Q: What does HSE06 with spin–orbit coupling give for valence-band holes in Bi4MgO8 (P-1)?
A: The absolute Seebeck coefficient S(T = 300 K) at doping level N = 1e+18 cm⁻³ is 614 μV/K, the absolute Seebeck coefficient S(T = 300 K) at doping level N = 1e+19 cm⁻³ is 417 μV/K, the absolute Seebeck coefficient S(T = 300 K) at doping level N = 1e+20 cm⁻³ is 231 μV/K and the absolute Seebeck coefficient S(T = 300 K) at doping level N = 1e+21 cm⁻³ is 92 μV/K.

Q: What does r2SCAN with spin–orbit coupling give for n-type carriers in Na2GeO3 (Cmc21)?
A: The absolute Seebeck coefficient S(T = 300 K) at doping level N = 1e+18 cm⁻³ is -386 μV/K, the absolute Seebeck coefficient S(T = 300 K) at doping level N = 1e+19 cm⁻³ is -197 μV/K and the absolute Seebeck coefficient S(T = 300 K) at doping level N = 1e+20 cm⁻³ is -61 μV/K.

Q: What does HSE06 with spin–orbit coupling give for n-type carriers in half-Heusler ThRhSb?
A: The absolute Seebeck coefficient S(T = 300 K) at doping level N = 1e+18 cm⁻³ is -532 μV/K, the absolute Seebeck coefficient S(T = 300 K) at doping level N = 1e+19 cm⁻³ is -336 μV/K, the absolute Seebeck coefficient S(T = 300 K) at doping level N = 1e+20 cm⁻³ is -156 μV/K and the absolute Seebeck coefficient S(T = 300 K) at doping level N = 1e+21 cm⁻³ is -49 μV/K.

Task: estimate the HSE06 with spin–orbit coupling result for electrons in Ca6Ge2NF (Fm-3m).
Answer: absolute Seebeck coefficient S(T = 300 K) at doping level N = 1e+18 cm⁻³ -361 μV/K, absolute Seebeck coefficient S(T = 300 K) at doping level N = 1e+19 cm⁻³ -178 μV/K and absolute Seebeck coefficient S(T = 300 K) at doping level N = 1e+20 cm⁻³ -58 μV/K

Task: estimate the r2SCAN with spin–orbit coupling result for n-type carriers in ordered Ge0.25Si0.75O2 (P3221).
Answer: absolute Seebeck coefficient S(T = 300 K) at doping level N = 1e+18 cm⁻³ -415 μV/K, absolute Seebeck coefficient S(T = 300 K) at doping level N = 1e+19 cm⁻³ -224 μV/K and absolute Seebeck coefficient S(T = 300 K) at doping level N = 1e+20 cm⁻³ -74 μV/K

Task: estimate the r2SCAN with spin–orbit coupling result for holes in ZnWO4 (C2/c).
Answer: absolute Seebeck coefficient S(T = 300 K) at doping level N = 1e+18 cm⁻³ 620 μV/K, absolute Seebeck coefficient S(T = 300 K) at doping level N = 1e+19 cm⁻³ 422 μV/K, absolute Seebeck coefficient S(T = 300 K) at doping level N = 1e+20 cm⁻³ 231 μV/K and absolute Seebeck coefficient S(T = 300 K) at doping level N = 1e+21 cm⁻³ 81 μV/K

Q: What does HSE06 with spin–orbit coupling give for valence-band holes in Ba4PtO6 (R-3c)?
A: The absolute Seebeck coefficient S(T = 300 K) at doping level N = 1e+18 cm⁻³ is 579 μV/K, the absolute Seebeck coefficient S(T = 300 K) at doping level N = 1e+19 cm⁻³ is 382 μV/K, the absolute Seebeck coefficient S(T = 300 K) at doping level N = 1e+20 cm⁻³ is 197 μV/K and the absolute Seebeck coefficient S(T = 300 K) at doping level N = 1e+21 cm⁻³ is 68 μV/K.

Task: estimate the HSE06 with spin–orbit coupling result for n-type carriers in ScSbSe3 (R3m).
Answer: absolute Seebeck coefficient S(T = 300 K) at doping level N = 1e+18 cm⁻³ -415 μV/K, absolute Seebeck coefficient S(T = 300 K) at doping level N = 1e+19 cm⁻³ -221 μV/K, absolute Seebeck coefficient S(T = 300 K) at doping level N = 1e+20 cm⁻³ -81 μV/K and absolute Seebeck coefficient S(T = 300 K) at doping level N = 1e+21 cm⁻³ -52 μV/K

Q: What does HSE06 with spin–orbit coupling give for n-type carriers in Hg2SnSe4 (I-4)?
A: The absolute Seebeck coefficient S(T = 300 K) at doping level N = 1e+18 cm⁻³ is -208 μV/K and the absolute Seebeck coefficient S(T = 300 K) at doping level N = 1e+19 cm⁻³ is -70 μV/K.

Task: estimate the r2SCAN with spin–orbit coupling result for n-type carriers in Hf2TiS6 (C2/m) (remark: The undoped crystal's own electrons and holes change the coefficient by 10 μV/K or more up to 10¹⁸ per cm³ at 600 K and up to 10¹⁹ at 900 K, and the second set's often at heavier doping and lower temperature too. Those values, of which some even have their sign reversed, hang on the gap, and on giving electrons and holes the same relaxation time. r2SCAN usually makes a gap too narrow. HSE06 gives these bands a gap of 1.28 eV).
Answer: absolute Seebeck coefficient S(T = 300 K) at doping level N = 1e+18 cm⁻³ -598 μV/K, absolute Seebeck coefficient S(T = 300 K) at doping level N = 1e+19 cm⁻³ -400 μV/K, absolute Seebeck coefficient S(T = 300 K) at doping level N = 1e+20 cm⁻³ -211 μV/K and absolute Seebeck coefficient S(T = 300 K) at doping level N = 1e+21 cm⁻³ -78 μV/K

Q: What does HSE06 with spin–orbit coupling give for valence-band holes in MgIn2GeN4 (I-42m)?
A: The absolute Seebeck coefficient S(T = 300 K) at doping level N = 1e+18 cm⁻³ is 586 μV/K, the absolute Seebeck coefficient S(T = 300 K) at doping level N = 1e+19 cm⁻³ is 389 μV/K, the absolute Seebeck coefficient S(T = 300 K) at doping level N = 1e+20 cm⁻³ is 204 μV/K and the absolute Seebeck coefficient S(T = 300 K) at doping level N = 1e+21 cm⁻³ is 95 μV/K.

Q: What does r2SCAN with spin–orbit coupling give for holes in Cu3SbSe4 (I-42m) (remark: The undoped crystal's own electrons and holes change the coefficient by 10 μV/K or more up to 10²¹ per cm³ at 300 K, up to 10²¹ at 600 K and up to 10²¹ at 900 K, and the second set's often at heavier doping and lower temperature too. Those values hang on the overlap, and on giving electrons and holes the same relaxation time. r2SCAN can close a real gap. HSE06 gives these bands no gap)?
A: The absolute Seebeck coefficient S(T = 300 K) at doping level N = 1e+18 cm⁻³ is 22 μV/K, the absolute Seebeck coefficient S(T = 300 K) at doping level N = 1e+19 cm⁻³ is 22 μV/K, the absolute Seebeck coefficient S(T = 300 K) at doping level N = 1e+20 cm⁻³ is 22 μV/K and the absolute Seebeck coefficient S(T = 300 K) at doping level N = 1e+21 cm⁻³ is 23 μV/K.

Task: estimate the HSE06 with spin–orbit coupling result for valence-band holes in α-ZrNI (Pmmn).
Answer: absolute Seebeck coefficient S(T = 300 K) at doping level N = 1e+18 cm⁻³ 427 μV/K, absolute Seebeck coefficient S(T = 300 K) at doping level N = 1e+19 cm⁻³ 236 μV/K, absolute Seebeck coefficient S(T = 300 K) at doping level N = 1e+20 cm⁻³ 91 μV/K and absolute Seebeck coefficient S(T = 300 K) at doping level N = 1e+21 cm⁻³ 66 μV/K

Task: estimate the r2SCAN with spin–orbit coupling result for n-type carriers in BaTi6O13 (P-1) (remark: The electrons are so heavy that they may hop rather than move in bands, which the calculation assumes).
Answer: absolute Seebeck coefficient S(T = 300 K) at doping level N = 1e+18 cm⁻³ -732 μV/K, absolute Seebeck coefficient S(T = 300 K) at doping level N = 1e+19 cm⁻³ -534 μV/K, absolute Seebeck coefficient S(T = 300 K) at doping level N = 1e+20 cm⁻³ -336 μV/K and absolute Seebeck coefficient S(T = 300 K) at doping level N = 1e+21 cm⁻³ -141 μV/K

Q: What does r2SCAN with spin–orbit coupling give for valence-band holes in Li2Sn(OH)6 (P21/c) (remark: The holes are so heavy that they may hop rather than move in bands, which the calculation assumes)?
A: The absolute Seebeck coefficient S(T = 300 K) at doping level N = 1e+18 cm⁻³ is 731 μV/K, the absolute Seebeck coefficient S(T = 300 K) at doping level N = 1e+19 cm⁻³ is 532 μV/K, the absolute Seebeck coefficient S(T = 300 K) at doping level N = 1e+20 cm⁻³ is 336 μV/K and the absolute Seebeck coefficient S(T = 300 K) at doping level N = 1e+21 cm⁻³ is 151 μV/K.

Task: estimate the r2SCAN with spin–orbit coupling result for n-type carriers in Cs2BeF4 (Pnma).
Answer: absolute Seebeck coefficient S(T = 300 K) at doping level N = 1e+18 cm⁻³ -393 μV/K, absolute Seebeck coefficient S(T = 300 K) at doping level N = 1e+19 cm⁻³ -203 μV/K and absolute Seebeck coefficient S(T = 300 K) at doping level N = 1e+20 cm⁻³ -63 μV/K

Q: What does r2SCAN with spin–orbit coupling give for valence-band holes in BaLaAuTeSe2 (Cmcm)?
A: The absolute Seebeck coefficient S(T = 300 K) at doping level N = 1e+18 cm⁻³ is 489 μV/K, the absolute Seebeck coefficient S(T = 300 K) at doping level N = 1e+19 cm⁻³ is 295 μV/K, the absolute Seebeck coefficient S(T = 300 K) at doping level N = 1e+20 cm⁻³ is 127 μV/K and the absolute Seebeck coefficient S(T = 300 K) at doping level N = 1e+21 cm⁻³ is 31 μV/K.

Task: estimate the r2SCAN with spin–orbit coupling result for valence-band holes in KNa2BN2 (I4/mmm).
Answer: absolute Seebeck coefficient S(T = 300 K) at doping level N = 1e+18 cm⁻³ 762 μV/K, absolute Seebeck coefficient S(T = 300 K) at doping level N = 1e+19 cm⁻³ 564 μV/K, absolute Seebeck coefficient S(T = 300 K) at doping level N = 1e+20 cm⁻³ 366 μV/K and absolute Seebeck coefficient S(T = 300 K) at doping level N = 1e+21 cm⁻³ 174 μV/K

Q: What does r2SCAN with spin–orbit coupling give for valence-band holes in KSbB2O6 (Cc) (remark: The holes are so heavy that they may hop rather than move in bands, which the calculation assumes)?
A: The absolute Seebeck coefficient S(T = 300 K) at doping level N = 1e+18 cm⁻³ is 708 μV/K, the absolute Seebeck coefficient S(T = 300 K) at doping level N = 1e+19 cm⁻³ is 510 μV/K, the absolute Seebeck coefficient S(T = 300 K) at doping level N = 1e+20 cm⁻³ is 314 μV/K and the absolute Seebeck coefficient S(T = 300 K) at doping level N = 1e+21 cm⁻³ is 133 μV/K.

Task: estimate the HSE06 with spin–orbit coupling result for n-type carriers in SiP2O7 (P63/m).
Answer: absolute Seebeck coefficient S(T = 300 K) at doping level N = 1e+18 cm⁻³ -409 μV/K, absolute Seebeck coefficient S(T = 300 K) at doping level N = 1e+19 cm⁻³ -218 μV/K and absolute Seebeck coefficient S(T = 300 K) at doping level N = 1e+20 cm⁻³ -69 μV/K

Task: estimate the HSE06 result for n-type carriers in huntite-type ErAl3(BO3)4.
Answer: absolute Seebeck coefficient S(T = 300 K) at doping level N = 1e+18 cm⁻³ -667 μV/K, absolute Seebeck coefficient S(T = 300 K) at doping level N = 1e+19 cm⁻³ -469 μV/K, absolute Seebeck coefficient S(T = 300 K) at doping level N = 1e+20 cm⁻³ -275 μV/K and absolute Seebeck coefficient S(T = 300 K) at doping level N = 1e+21 cm⁻³ -105 μV/K

Q: What does r2SCAN with spin–orbit coupling give for valence-band holes in Ba2ScInS5 (Cmc21)?
A: The absolute Seebeck coefficient S(T = 300 K) at doping level N = 1e+18 cm⁻³ is 577 μV/K, the absolute Seebeck coefficient S(T = 300 K) at doping level N = 1e+19 cm⁻³ is 381 μV/K, the absolute Seebeck coefficient S(T = 300 K) at doping level N = 1e+20 cm⁻³ is 201 μV/K and the absolute Seebeck coefficient S(T = 300 K) at doping level N = 1e+21 cm⁻³ is 74 μV/K.

Task: estimate the r2SCAN with spin–orbit coupling result for holes in CdZnSn2Sb4 (I-4) (remark: The undoped crystal's own electrons and holes change the coefficient by 10 μV/K or more up to 10¹⁹ per cm³ at 300 K, up to 10¹⁹ at 600 K and up to 10²⁰ at 900 K, and the second set's often at heavier doping and lower temperature too. Those values, of which some even have their sign reversed, hang on the gap, and on giving electrons and holes the same relaxation time. r2SCAN usually makes a gap too narrow).
Answer: absolute Seebeck coefficient S(T = 300 K) at doping level N = 1e+18 cm⁻³ 3 μV/K, absolute Seebeck coefficient S(T = 300 K) at doping level N = 1e+19 cm⁻³ 175 μV/K and absolute Seebeck coefficient S(T = 300 K) at doping level N = 1e+20 cm⁻³ 68 μV/K

Task: estimate the HSE06 with spin–orbit coupling result for n-type carriers in Ca2VN3 (C2/c).
Answer: absolute Seebeck coefficient S(T = 300 K) at doping level N = 1e+18 cm⁻³ -658 μV/K, absolute Seebeck coefficient S(T = 300 K) at doping level N = 1e+19 cm⁻³ -459 μV/K, absolute Seebeck coefficient S(T = 300 K) at doping level N = 1e+20 cm⁻³ -262 μV/K and absolute Seebeck coefficient S(T = 300 K) at doping level N = 1e+21 cm⁻³ -79 μV/K

Task: estimate the r2SCAN with spin–orbit coupling result for valence-band holes in PbAlO(BO3) (Pnma).
Answer: absolute Seebeck coefficient S(T = 300 K) at doping level N = 1e+18 cm⁻³ 534 μV/K, absolute Seebeck coefficient S(T = 300 K) at doping level N = 1e+19 cm⁻³ 338 μV/K, absolute Seebeck coefficient S(T = 300 K) at doping level N = 1e+20 cm⁻³ 155 μV/K and absolute Seebeck coefficient S(T = 300 K) at doping level N = 1e+21 cm⁻³ 40 μV/K

Q: What does r2SCAN with spin–orbit coupling give for n-type carriers in Ca3AsCl3 (Pm-3m)?
A: The absolute Seebeck coefficient S(T = 300 K) at doping level N = 1e+18 cm⁻³ is -532 μV/K, the absolute Seebeck coefficient S(T = 300 K) at doping level N = 1e+19 cm⁻³ is -335 μV/K, the absolute Seebeck coefficient S(T = 300 K) at doping level N = 1e+20 cm⁻³ is -154 μV/K and the absolute Seebeck coefficient S(T = 300 K) at doping level N = 1e+21 cm⁻³ is -46 μV/K.

Task: estimate the HSE06 with spin–orbit coupling result for holes in rock-salt BaSe (Fm-3m).
Answer: absolute Seebeck coefficient S(T = 300 K) at doping level N = 1e+18 cm⁻³ 523 μV/K, absolute Seebeck coefficient S(T = 300 K) at doping level N = 1e+19 cm⁻³ 327 μV/K, absolute Seebeck coefficient S(T = 300 K) at doping level N = 1e+20 cm⁻³ 151 μV/K and absolute Seebeck coefficient S(T = 300 K) at doping level N = 1e+21 cm⁻³ 78 μV/K

Q: What does r2SCAN with spin–orbit coupling give for valence-band holes in LiBa2GaS4 (P21/m)?
A: The absolute Seebeck coefficient S(T = 300 K) at doping level N = 1e+18 cm⁻³ is 546 μV/K, the absolute Seebeck coefficient S(T = 300 K) at doping level N = 1e+19 cm⁻³ is 350 μV/K, the absolute Seebeck coefficient S(T = 300 K) at doping level N = 1e+20 cm⁻³ is 168 μV/K and the absolute Seebeck coefficient S(T = 300 K) at doping level N = 1e+21 cm⁻³ is 38 μV/K.

Task: estimate the r2SCAN with spin–orbit coupling result for n-type carriers in Cu2MgSiS4 (I-42m).
Answer: absolute Seebeck coefficient S(T = 300 K) at doping level N = 1e+18 cm⁻³ -333 μV/K, absolute Seebeck coefficient S(T = 300 K) at doping level N = 1e+19 cm⁻³ -152 μV/K, absolute Seebeck coefficient S(T = 300 K) at doping level N = 1e+20 cm⁻³ -56 μV/K and absolute Seebeck coefficient S(T = 300 K) at doping level N = 1e+21 cm⁻³ -65 μV/K

Task: estimate the HSE06 with spin–orbit coupling result for electrons in KZnAs (P63/mmc).
Answer: absolute Seebeck coefficient S(T = 300 K) at doping level N = 1e+18 cm⁻³ -233 μV/K, absolute Seebeck coefficient S(T = 300 K) at doping level N = 1e+19 cm⁻³ -82 μV/K and absolute Seebeck coefficient S(T = 300 K) at doping level N = 1e+20 cm⁻³ -25 μV/K

Task: estimate the HSE06 with spin–orbit coupling result for n-type carriers in La2ScTaO7 (Imma).
Answer: absolute Seebeck coefficient S(T = 300 K) at doping level N = 1e+18 cm⁻³ -605 μV/K, absolute Seebeck coefficient S(T = 300 K) at doping level N = 1e+19 cm⁻³ -408 μV/K, absolute Seebeck coefficient S(T = 300 K) at doping level N = 1e+20 cm⁻³ -225 μV/K and absolute Seebeck coefficient S(T = 300 K) at doping level N = 1e+21 cm⁻³ -62 μV/K

Q: What does HSE06 with spin–orbit coupling give for n-type carriers in Zr3GeO8 (I-42m)?
A: The absolute Seebeck coefficient S(T = 300 K) at doping level N = 1e+18 cm⁻³ is -633 μV/K, the absolute Seebeck coefficient S(T = 300 K) at doping level N = 1e+19 cm⁻³ is -436 μV/K, the absolute Seebeck coefficient S(T = 300 K) at doping level N = 1e+20 cm⁻³ is -249 μV/K and the absolute Seebeck coefficient S(T = 300 K) at doping level N = 1e+21 cm⁻³ is -114 μV/K.